We ran r²SCAN with HSE06 band edges on Ti₃Rh₅/GaN(0001) (remark: this method failed its lab check) and found that its electron barrier is -0.07 eV and its hole barrier is 3.23 eV.
We ran r²SCAN with HSE06 band edges on MoPt₂Si₃/Si(111) (remark: this method failed its lab check) and found that its electron barrier is 0.71 eV and its hole barrier is 0.41 eV.
When the hexagonal La(0001)/cubic GeTe(111) interface is calculated with r²SCAN+rVV10 with HSE06 band edges (remark: this method failed a lab check: a barrier's change between two metals on one substrate), the electron barrier is 0.23 eV and the hole barrier is 0.05 eV.
We ran r²SCAN with hybrid band edges on amorphous Si₀.₉Mg₀.₁O₁.₉ on top of Si (remark: a learned potential made the glass; this method failed its lab check) and found that its electron barrier is 2.209 eV and its hole barrier is 5.541 eV.
We ran r²SCAN with hybrid band edges on amorphous Si₀.₅Ti₀.₅O₁.₂₂N₀.₅₂ on top of 4H-SiC (remark: a learned potential made the glass; this method failed a lab check: barrier for electrons) and found that its electron barrier is 0.162 eV.
We ran r²SCAN+rVV10 with HSE06 band edges on the tetragonal MoSi₂(001)/monoclinic In₂Ge₂O₇(010) interface (remark: this method failed a lab check: a barrier's change between two metals on one substrate) and found that its electron barrier is 0.00 eV and its hole barrier is 3.87 eV.
We ran r²SCAN+rVV10 with HSE06 band edges on Na(110) deposited on ZrO2-terminated cubic perovskite-type BaZrO₃(001) and found that its electron barrier is -0.01 eV.
When the cubic YSb(100)/tetragonal BAsO₄(100) interface is calculated with r²SCAN+rVV10 with HSE06 band edges (remark: this method failed a lab check: a barrier's change between two metals on one substrate), the electron barrier is 0.34 eV and the hole barrier is 6.41 eV.